## vacancy-compensated Zn-doped HfO₂ (monoclinic, P21/c) with 9.38% Zn on cation sites and 4.69% vacancies on O sites, fully relaxed Hf₂₉Zn₃O₆₁ supercell, one special quasi-random structure
DFT-HSE06 results
remark: not checked against measurements
smallest of the three pseudocubic lattice parameters: 5.135 angstrom
median of the three pseudocubic lattice parameters: 5.138 angstrom
largest pseudocubic lattice parameter: 5.294 angstrom

## vacancy-compensated Tb-doped HfO₂ (monoclinic, P21/c) with 12.5% Tb on cation sites and 3.12% vacancies on O sites, fully relaxed Hf₂₈Tb₄O₆₂ supercell, one special quasi-random structure
DFT-HSE06 results
remark: not checked against measurements
smallest of the three pseudocubic lattice parameters: 5.178 angstrom
median of the three pseudocubic lattice parameters: 5.207 angstrom
largest pseudocubic lattice parameter: 5.333 angstrom

## antipolar Pbca phase of Hf₀.₅Zr₀.₅O₂ with 6.25% Si substitution on the cation sublattice, εxx = εyy = -1% referred to the polar phase's (111) plane, this phase's own lowest-energy orientation, one SQS realization, Hf₁₅Zr₁₅Si₂O₆₄
DFT-r2SCAN results
remark: not checked against measurements
smallest of the three pseudocubic lattice parameters: 5.006 angstrom
median of the three pseudocubic lattice parameters: 5.053 angstrom
largest pseudocubic lattice parameter: 5.218 angstrom

## tetragonal ZrO₂ in P42/nmc with Ca at 3.12% of the cation sites, compensating O vacancies at 1.56% and non-compensating O vacancies at 3.12% of the O sites, fully relaxed Zr₃₁CaO₆₁ supercell, one special quasi-random structure
DFT-r2SCAN results
remark: not checked against measurements
smallest of the three pseudocubic lattice parameters: 5.097 angstrom
median of the three pseudocubic lattice parameters: 5.098 angstrom
largest pseudocubic lattice parameter: 5.204 angstrom

## vacancy-compensated Zn-doped ZrO₂ (monoclinic, P21/c) with 3.12% Zn on cation sites and 1.56% vacancies on O sites, εxx = εyy = -2% referred to the polar phase's (001) plane, this phase's own lowest-energy orientation, one SQS realization, Zr₃₁ZnO₆₃
r2SCAN+rVV10 results
remark: not checked against measurements
smallest of the three pseudocubic lattice parameters: 4.957 angstrom
median of the three pseudocubic lattice parameters: 5.158 angstrom
largest pseudocubic lattice parameter: 5.367 angstrom

## vanadium and nitrogen co-doped monoclinic HfO₂ (P21/c) with cation-site and anion-site dopant fractions of 12.5% and 6.25% respectively, fully relaxed Hf₂₈V₄O₆₀N₄ supercell, one special quasi-random structure
DFT (LDA) results
remark: not checked against measurements
smallest of the three pseudocubic lattice parameters: 5.014 angstrom
median of the three pseudocubic lattice parameters: 5.107 angstrom
largest pseudocubic lattice parameter: 5.201 angstrom

## antipolar orthorhombic (Pbca) ZrO2 with Ce on 6.25% of the cation sites, clamped to the polar phase's (001) plane at 0% biaxial strain, in its own lowest orientation, one quasi-random Zr30Ce2O64 cell
DFT-PBEsol results
remark: not checked against measurements
smallest of the three pseudocubic lattice parameters: 5.054 angstrom
median of the three pseudocubic lattice parameters: 5.077 angstrom
largest pseudocubic lattice parameter: 5.274 angstrom

## Zn-doped tetragonal (P42/nmc) ZrO₂ with Zn on 9.38% of cation sites and compensating vacancies on 4.69% of O sites, fully relaxed Zr₂₉Zn₃O₆₁ supercell, one special quasi-random structure
r2SCAN+rVV10 results
remark: not checked against measurements; the tetragonal cell is distorted, and is tetragonal only on average
smallest of the three pseudocubic lattice parameters: 5.097 angstrom
median of the three pseudocubic lattice parameters: 5.115 angstrom
largest pseudocubic lattice parameter: 5.135 angstrom